First-principles data

Mo3WTe8 in Imm2, -1.6% uniaxial strain along [100] / r2SCAN+rVV10 / distance from tungsten to the furthest atom in its first coordination sphere 2.728 Å / average transverse strain 0.334 %
W2B3 in Imm2 / r2SCAN meta-GGA / distance from tungsten to the furthest atom in its first coordination sphere 2.410 Å
W2Pt2AlCu in P21/m, -1% biaxial strain in the (001) plane / r2SCAN meta-GGA / distance from tungsten to the furthest atom in its first coordination sphere 2.972 Å / relative change in the (001) interplanar spacing 1.133 %
NbW₅Mo in #42, -1% equibiaxial strain in (010) / r2SCAN meta-GGA / distance from tungsten to the furthest atom in its first coordination sphere 3.232 Å / relative change in the (010) interplanar spacing 0.827 %
WMoRuNi in Pmm2 / r2SCAN meta-GGA / distance from tungsten to the furthest atom in its first coordination sphere 2.754 Å
ordered NbMo₀.₅W₀.₅PtAl₅ in #42 / r2SCAN meta-GGA / distance from tungsten to the furthest atom in its first coordination sphere 2.931 Å
WPt2Co in Cmcm, at 2 GPa / DFT (PBEsol) / distance from tungsten to the furthest atom in its first coordination sphere 2.797 Å / dilatation ΔV/V -0.646 %
WNi₂Si₃ in #26 / r2SCAN meta-GGA / distance from tungsten to the furthest atom in its first coordination sphere 2.859 Å
WO3 in Pbcn, -3% biaxial strain in the (001) plane / HSE06 hybrid DFT / distance from tungsten to the furthest atom in its first coordination sphere 2.177 Å
V₂WSi₆ in #21, under uniaxial strain of +2% in the [001] direction / r2SCAN meta-GGA / distance from tungsten to the furthest atom in its first coordination sphere 2.645 Å / average transverse strain -0.424 %
WIrO₄ in #65 / r2SCAN meta-GGA / distance from tungsten to the furthest atom in its first coordination sphere 2.013 Å
ordered ZrMo₁.₅W₀.₅O₈ in #1, -0.5% equibiaxial strain in (001) / r2SCAN meta-GGA / distance from tungsten to the furthest atom in its first coordination sphere 2.045 Å / relative change in the (001) interplanar spacing 0.367 %
W₆Mo₃Cr₃C₇N₅ in #1, -0.5% equibiaxial strain in (001) / r2SCAN meta-GGA / distance from tungsten to the furthest atom in its first coordination sphere 2.250 Å / relative change in the (001) interplanar spacing 0.228 %
WOCl2 in C2/m, at 1.5 GPa / r2SCAN+rVV10 / distance from tungsten to the furthest atom in its first coordination sphere 1.891 Å / dilatation ΔV/V -3.973 %
Zr₂W₂N₃ in #12, under uniaxial strain of +1.6% in the [100] direction / r2SCAN meta-GGA / distance from tungsten to the furthest atom in its first coordination sphere 2.158 Å / average transverse strain -0.464 %
WAlO₄ in #71, 10 GPa / r2SCAN meta-GGA (remark: doubtful: the cells may differ in a second way, such as a distortion that only some of them made, so their differences needn't come from the stated change) / distance from tungsten to the furthest atom in its first coordination sphere 2.046 Å / dilatation ΔV/V -4.331 %
MnP-type WP in Pnma / r2SCAN meta-GGA / distance from tungsten to the furthest atom in its first coordination sphere 2.555 Å
W₃TaB₄ in #38, +1% equibiaxial strain in (100) / r2SCAN meta-GGA / distance from tungsten to the furthest atom in its first coordination sphere 2.549 Å / relative change in the (100) interplanar spacing -0.728 %
Sr₂W₃O₈ in #12, -3.6% equibiaxial strain in (010) / r2SCAN meta-GGA / distance from tungsten to the furthest atom in its first coordination sphere 2.135 Å / relative change in the (010) interplanar spacing 3.085 %
W4IrPt3 in Fmm2, +0.8% uniaxial strain along [010] / r2SCAN meta-GGA / distance from tungsten to the furthest atom in its first coordination sphere 2.834 Å / average transverse strain -0.188 %
VWB4 in Pmmm / r2SCAN meta-GGA / distance from tungsten to the furthest atom in its first coordination sphere 2.362 Å
Ta2W3N5 in Amm2, at 10 GPa / r2SCAN meta-GGA / distance from tungsten to the furthest atom in its first coordination sphere 2.200 Å / dilatation ΔV/V -2.458 %
TiWMoCo in Imm2 / DFT (PBEsol) / distance from tungsten to the furthest atom in its first coordination sphere 3.130 Å